Computed values

rock-salt PbSe, point defect N_Se, μi = μi(pure element) for every species / rev-vdW-DF2 with HSE06 band edges (remark: not checked against measurements) / defect formation enthalpy with the Fermi energy at midgap 3.23 eV / stable charge state q at midgap EF -1 e
rhombohedral BaTiO3 (R3m), La on Ba's site, with the pure elements as reservoirs / HSE06 (remark: a hybrid suits this metal reservoir poorly; not checked against measurements) / defect formation enthalpy with the Fermi energy at midgap -2.46 eV / stable charge state q at midgap EF 1 e / defect formation energy at the valence band maximum (q = +1) -4.54 eV
InAl3P4 (P-43m), Hf on In's site, an ordered alloy, with the pure elements as reservoirs / rev-vdW-DF2 with HSE06 band edges (remark: not checked against measurements) / defect formation enthalpy with the Fermi energy at midgap -0.09 eV / stable charge state q at midgap EF 1 e
CdI2-type HfS₂, point defect Mn_Hf, μi = μi(pure element) for every species / r2SCAN+rVV10 with HSE06 band edges (remark: not checked against measurements) / defect formation enthalpy with the Fermi energy at midgap 3.46 eV / stable charge state q at midgap EF 0.00 e
cubic BAs (F-43m), K on B's site, with the pure elements as reservoirs / rev-vdW-DF2 with HSE06 band edges (remark: not converged with the cell's size; not checked against measurements) / defect formation enthalpy with the Fermi energy at midgap 6.81 eV / stable charge state q at midgap EF 0.00 e
Aurivillius-phase SrBi2Ta2O9 (Cmc21), Li on Sr's site, with the pure elements as reservoirs / rev-vdW-DF2 with HSE06 band edges (remark: not checked against measurements) / defect formation enthalpy with the Fermi energy at midgap 3.82 eV / stable charge state q at midgap EF -1 e
rhombohedral Sb₂Te₃ (No. 166), point defect Co_Sb, μi = μi(pure element) for every species / r2SCAN+rVV10 with HSE06 band edges (remark: an unsure finite-size correction; not checked against measurements) / defect formation enthalpy with the Fermi energy at midgap 0.53 eV / stable charge state q at midgap EF -2 e
ordered Mg₀.₅Zn₀.₅Se (No. 115), point defect Agᵢ, ordered alloy, chemical potentials referenced to the elemental phases / rev-vdW-DF2 with HSE06 band edges (remark: a lower state may be missing; not checked against measurements) / defect formation enthalpy with the Fermi energy at midgap 1.32 eV / stable charge state q at midgap EF 1 e
cubic CdTe, point defect Znᵢ, μi = μi(pure element) for every species / rev-vdW-DF2 with HSE06 band edges (remark: a lower state may be missing; not checked against measurements) / defect formation enthalpy with the Fermi energy at midgap 1.01 eV / stable charge state q at midgap EF 2 e
YAG (Y3Al5O12) (Ia-3d), Ce on Al's site, on the 16a site with 6 O neighbours at a mean 1.92 Å, with the pure elements as reservoirs / r2SCAN with HSE06 band edges (remark: not converged with the cell's size; not checked against measurements) / defect formation enthalpy with the Fermi energy at midgap 0.71 eV / stable charge state q at midgap EF 1 e
paraguanajuatite (Bi₂Se₃), point defect F_Se, substitutional on Wyckoff site 6c, surrounded by 3 bismuth atoms at a mean 2.85 Å, atoms taken from and returned to the pure elements / rev-vdW-DF2 with HSE06 band edges (remark: not checked against measurements) / defect formation enthalpy with the Fermi energy at midgap -2.24 eV / stable charge state q at midgap EF 1 e
Pb₂ZrTiO₆ (No. 160), point defect Agᵢ, μi = μi(pure element) for every species / r2SCAN with HSE06 band edges (remark: a lower state may be missing; not checked against measurements) / defect formation enthalpy with the Fermi energy at midgap 2.91 eV / stable charge state q at midgap EF 1 e
rhombohedral perovskite LaAlO₃, point defect Ge_La, μi = μi(pure element) for every species / HSE06 (remark: a hybrid suits this metal reservoir poorly; not checked against measurements) / defect formation enthalpy with the Fermi energy at midgap 7.56 eV / stable charge state q at midgap EF -1 e / defect formation energy at the valence band maximum (q = +1) 5.96 eV / defect formation energy at the valence band maximum (q = -1) 10.30 eV
ferroelectric LiTaO3 (R3c), Sc on Li's site, with the pure elements as reservoirs / r2SCAN with HSE06 band edges (remark: not checked against measurements) / defect formation enthalpy with the Fermi energy at midgap -4.38 eV / stable charge state q at midgap EF 2 e
ordered GeSe₀.₂₅S₀.₇₅ (No. 2), point defect Sb_Se, ordered alloy, chemical potentials referenced to the elemental phases / r2SCAN+rVV10 with HSE06 band edges (remark: not checked against measurements) / defect formation enthalpy with the Fermi energy at midgap 1.45 eV / stable charge state q at midgap EF -1 e
ordered Ga₀.₈₇₅Al₀.₁₂₅As (No. 216), point defect Hf_Al, ordered alloy, chemical potentials referenced to the elemental phases / HSE06 (remark: a hybrid suits this metal reservoir poorly; not checked against measurements) / defect formation enthalpy with the Fermi energy at midgap 1.02 eV / stable charge state q at midgap EF 1 e / defect formation energy at the valence band maximum (q = +1) 0.28 eV / defect formation energy at the valence band maximum (q = 0) 1.62 eV